## Br3Y, neutral V_Br in a sheet, 32 atoms per supercell
HSEsol results
remark: doubtful: the cell's symmetry or starting geometry may have kept it from a lower structure
ionization potential: 3.52 eV

## stannite CdCu2SiTe4 (No. 121)
TM results
theoretical Eg: 0.60 eV

## alpha-NiMoO4 (C2/m), Be substituting for Ni (site 1 of 2), 1 in 4
r²SCAN+rVV10 results
net magnetic moment of the simulation cell (spin only): 6 μ_B
largest atomic spin magnetic moment: 1.661 μ_B

## triclinic Fe4Ni7Pd (No. 2), neutral V_Fe (next to 3 Fe and 9 Ni), 24 atoms per supercell
DFT-r2SCAN results
mean outward relaxation of the nearest neighbours around the defect: -0.034 Å
greatest distance moved by any host atom: 0.200 Å

## xenotime HoO4P, (1 1 0)-oriented surface, 9.8 Å thick film
DFT-HSE06 results
remark: doubtful
theoretical Eg: 5.89 eV

## tetragonal AuP4Sn5 (No. 139)
DFT-r2SCAN results
cell volume per atom: 21.8 A^3/atom

## rhombohedral B3CGa4Zr8 (No. 166)
DFT-r2SCAN results
mean density of states in a window of roughly ±0.4 eV centred on EF: 0.485 states/eV per atom
enthalpy of mixing ΔH_mix from the R-3m end members Zr2GaC and Zr2GaB: 1.131 meV per atom

## cubic AlIr7 (No. 225), Zn_Al, 1 of 4 replaced
DFT-PBEsol results
ΔE_sub: 1.52 eV

## CuAgSb2 (Pm)
DFT-HSE06 results
mean density of states in a window of roughly ±0.4 eV centred on EF: 0.342 states/eV per atom

## orthorhombic Cl3IPdRb2 (No. 38), (1 1 0)-oriented surface, 4.1 Å thick film
sX-LDA results
theoretical minimum direct band gap: 2.820 eV

## orthorhombic GeMnNb2 (No. 40)
DFT-HSE06 results
Hill-averaged Poisson ratio: 0.295
vL (polycrystal): 6.240 km/s
S-wave velocity of the polycrystalline material: 3.367 km/s
Debye temperature derived from elastic moduli: 455.3 K

## O4SiZn2-V (No. 74), Cu_Zn (site 2 of 3), 1 of 8 replaced
DFT-HSE06 results
ΔE_sub: 1.85 eV

## CaAg2In2 (Fmmm), Na substituting for Ca, 1 in 6
SOGGA11 results
mean density of states in a window of roughly ±0.4 eV centred on EF: 0.435 states/eV per atom

## cubic IrMnSnTi (No. 216), (1 1 0)-oriented surface, 8.7 Å thick film
r²SCAN+rVV10 results
remark: doubtful
net spin moment: 1.00 μB per atom

## γ′-Ni3Al (Pm-3m), Li substituting for Al, 1 in 8
DFT-PBEsol results
lattice parameter a: 3.514 Å
mean dopant-site bond length (CN = 12): 2.483 Å
volume change per atom: -0.440 %

## orthorhombic BrIS2Sc2 (No. 25), two-dimensional crystal, 1-layer slab
rVV10 results
directionally averaged hole effective mass (harmonic mean): 0.359 m₀

## monoclinic Ir7Rh3 (No. 12), (1 1 0)-oriented surface, 11.0 Å thick film
OFR2 results
work function φ: 5.27 eV

## monoclinic MnPt2Se6 (No. 12)
DFT-HSE06 results
largest atomic spin magnetic moment: 3.754 μ_B

## wurtzite CdTe (P63mc), neutral Te vacancy, 36-atom cell
DFT-r2SCAN results
mean outward relaxation of the nearest neighbours around the defect: -0.141 Å
greatest distance moved by any host atom: 0.947 Å

## monoclinic Ag2W3 (No. 12), (1 1 0)-oriented surface, 8.4 Å thick film
rMS-RPBEl results
work function φ: 4.80 eV

## trigonal Nb3Pt2Ti4 (No. 164), neutral H_i, 36 atoms per supercell
DFT-PBEsol results
mean density of states in a window of roughly ±0.4 eV centred on EF: 0.688 states/eV per atom

## rhombohedral PdPt4S8 (No. 166), neutral Pd_i, 26-site supercell, all Δμ = 0 relative to the elemental phases
PET-OMAD-S (machine-learned potential) results
defect formation energy: -0.55 eV

## tetragonal BrCs2HfI5 (No. 107), neutral I_Hf, 36-site supercell, all Δμ = 0 relative to the elemental phases
DFT-r2SCAN results
defect formation energy: 7.15 eV

## tetragonal Cu2Si4TiZr (No. 99), neutral V_Si (next to 4 Si, 2 Ti and 2 Zr), 32-site supercell, all Δμ = 0 relative to the elemental phases
DFT-HSE06 results
remark: doubtful: it includes the strain energy of another functional's geometry
defect formation energy: 2.26 eV